First-principles data

PBE0-D3(BJ)//ωB97X-D3(BJ) predicts that the removal of one iodine atom from an isolated SiClBr₂I molecule to leave SiClBr₂ (remark: not checked against measurements) has a D_0 of 2.96 eV.